{"compound": "ScHS", "space_group": "P-6m2", "method": "r2SCAN+rVV10", "formation energy [eV per atom]": -1.61}
{"compound": "Pd6Se", "space_group": "Pnma", "system": "(210) surface", "method": "r²SCAN", "surface energy [J/m²]": 0.95}
{"compound": "LiMn2Pd3", "space_group": "P4/nmm", "method": "r²SCAN", "calculated band gap [eV]": 0.00}
{"compound": "Mn4SiB", "space_group": "P3m1", "method": "r²SCAN", "net magnetic moment [μB per atom]": 0.60}
{"compound": "MoS2-type ReN2", "space_group": "P63/mmc", "method": "r²SCAN", "formation energy [eV per atom]": 0.46}
{"compound": "VSb2", "space_group": "Pnnm", "system": "non-spin-polarized", "method": "r²SCAN", "calculated band gap [eV]": 0.00}
{"compound": "PdVSe4", "space_group": "P-3m1", "method": "r²SCAN", "remark": "the magnetic order is undecided", "net magnetic moment [μB per atom]": 0.20}
{"compound": "Cr2CuAs2", "space_group": "P3m1", "method": "r2SCAN+rVV10", "density [g/cm³]": 6.29, "energy above competing phases [meV/atom]": 189, "cohesive energy [eV/atom]": 3.69, "states at Fermi level [per eV per atom]": 0.31}
{"compound": "SmTaON2", "space_group": "Pnma", "method": "r2SCAN+rVV10", "bulk modulus [GPa]": 242}
{"compound": "CaMn3GaGe", "space_group": "P-6m2", "method": "r²SCAN", "largest atomic moment [μB]": 3.62, "magnetisation [T]": 0.00, "size of the spin polarisation at Fermi level [%]": 0.00, "lead of parallel spins over the best other order [meV per magnetic atom]": -110}
{"compound": "ZrTi2C", "space_group": "P-3m1", "method": "r²SCAN", "density [g/cm³]": 5.26, "cohesive energy [eV/atom]": 6.18, "states at Fermi level [per eV per atom]": 0.695}
{"compound": "AgRuO(PO4)", "space_group": "C2/c", "method": "HSE06+D3", "largest atomic moment [μB]": 0.89, "magnetisation [T]": 0.00}